Calculated properties

According to r2SCAN meta-GGA, manganese atom in place of scandium at the Σ5 [001](310) symmetric tilt grain boundary in L12 Al3Sc (substituting for Sc 1.9 Å from the boundary plane, one solute atom per 1.06 nm²) (remark: not checked against measurements) has a segregation energy from substitutional solution in the Al3Sc bulk (negative when the solute is bound) of -0.40 eV.